First-principles data

## orthorhombic (Pca2_1) Hf<sub>0.5</sub>Zr<sub>0.5</sub>O<sub>2</sub>(001) ferroelectric capacitor with Pt(110) electrodes at zero bias, 8 cation layers thick, ordered alloy, fcc Pt strained to match the film, abrupt interfaces, single domain, polarization relative to cubic fluorite
RPBE on r²SCAN+rVV10 geometries results
remark: not checked against measurements; the electrode is strained by up to 5.7%; an electrode reconstructed
electric field in the film perpendicular to the interfaces (positive in the polarisation direction): 4.6 MV/cm

## SiO2 on Si0.75Ge0.25(001) strained to Si, O atom (bonded to 2 Si at 1.62 to 1.65 Å with an angle of 135°; 3.3 Å from the defect's centre; 1.1 Å into the amorphous SiO2 from the interface) at a Si vacancy (charge 0; 2.0 Å into the Si0.75Ge0.25 from the interface) in a stack
HSE06 ΔSCF results
remark: atoms' shifts narrowly missed their lab check; one small model of the interface; the alloy is an ordered stand-in; atoms move off their sites
O 1s core-level shift with respect to the mean binding energy in the interior of a-SiO<sub>2</sub> without the defect: -0.72 eV

## α-cristobalite SiO2(101) with 4.9 OCH3 per nm², band of the O-C stretch of CH3 bonded to O (mixed with the Si-O stretch of O bonded to C and Si; 8 modes per cell), 1.6 nm² cell
r²SCAN+rVV10 results
remark: such values missed their lab check in r2SCAN+rVV10
intensity-weighted average harmonic wavenumber: 1136 cm⁻¹
harmonic frequency with H replaced by D: 1158 cm⁻¹

## H<sub>2</sub>O adsorbed on ethylbenzene-precovered Ru(10-15) (1.8 PhEt/nm²), 1.69 nm² cell, PhEt: ethylbenzene
optB88-vdW//rev-vdW-DF2 results
remark: the same calculation in rev-vdW-DF2 missed its lab check on clean surfaces
binding energy to the surface (negative if bound): -0.62 eV

## substrate-free ZrO<sub>2</sub> film 7 cation layers thick, cut parallel to the (100) plane of the antipolar Pbca crystal, pristine surface, indexed using lattice parameters 10.1, 5.3 and 5.1 Å
r²SCAN+rVV10 results
remark: not checked against measurements
unsigned vacuum potential jump ΔV<sub>vac</sub> between opposite faces: 0.18 eV

## H loss from SiH<sub>2</sub>Cl<sub>2</sub>* to give SiHCl<sub>2</sub>* and H* on the Si-terminated (10-12) facet of NbSi<sub>2</sub> already carrying 5.2 I adatoms per nm², in-plane cell area 1.53 nm²
rev-vdW-DF2 results
remark: not checked against measurements; the surface itself rearranges
reaction energy E<sub>rxn</sub>, non-interacting separate adsorbates: -0.30 eV

## HfO<sub>2</sub>, O PKA, baddeleyite-type monoclinic cell, a < b < c, β = 99°, recoil atom bonded to 4 Hf, 192-atom supercell at 0 K, PKA direction [-0.2 -0.29 -1], 33° off the direction to a bonded neighbour, impact parameter 0.9 Å to the O atom 2.5 Å ahead, single trajectory, PKA energy 42.8 eV
HSE06 on r²SCAN geometries results
remark: not checked against measurements
total formation energy of the relaxed residual defects: 5.88 eV

## Ge(111), with one Cl on each top Ge atom, after adsorbing 0.8 O per nm², removal of one surface atom as GeO(g), 1.25 nm² cell
RPBE//r²SCAN+rVV10 results
remark: not checked against measurements; a rebuilt layer, which a real surface needn't reach; an upper bound
E<sub>removal</sub> (easiest site found, any ligands from the surface): 1.74 eV

## IrCl(CO)<sub>3</sub> + H<sub>2</sub>O<sub>2</sub> → Ir(OOH)(CO)<sub>3</sub> + HCl (gas-phase protonolysis)
CCSD(T)//ωB97X-D3(BJ) results
remark: the same calculation in ωB97M-V missed its lab check on transition metals' reaction enthalpies
enthalpy change of the reaction at 298 K: 67.3 kJ/mol

## wurtzite GaN (#186), defect pair of In replacing Ga and an interstitial F atom, charge 0, spin 1/2, about C1 symmetry, nucleus: F with 2 Ga at 1.86 to 2.01 Å, part of the defect, 2.19 Å from the atom with the most spin
r²SCAN on HSE06 geometries results
remark: this charge is never the stable one; in a test radical the isotropic part was over 25% off the all-electron value
¹⁹F isotropic hfc constant: 280 MHz
axial component b of the fluorine-19 hyperfine interaction (A∥ = a<sub>iso</sub> + 2b): 139 MHz

## a-InGaZnO (In:Ga:Zn = 5:1:3), O atom (bonded to 1 In and 2 Zn; 3.85 Å from the defect) at an O vacancy holding two H (charge +2; as one H on metal and a hydroxyl; the missing O was bonded to 2 In, 1 Ga and 1 Zn; nearest metals In at 2.2 Å, Zn at 2.2 Å, In at 2.3 Å, Ga at 2.3 Å and In at 3.4 Å)
HSE06 on r²SCAN geometries results
remark: such values missed their lab check; a learned potential made the glass; the sign means little, as η is near 1
¹⁷O quadrupolar coupling constant C_Q: -2.91 MHz

## the product complex of the gas-phase protolysis WH2Cl4 + H2 → WH3Cl3 + HCl, singlet
PBE0-D3(BJ)//ωB97X-D3(BJ) (ωB97X-V for some structures) results
remark: not checked against measurements
enthalpy relative to the separated reactants at 298 K: 20.5 kJ/mol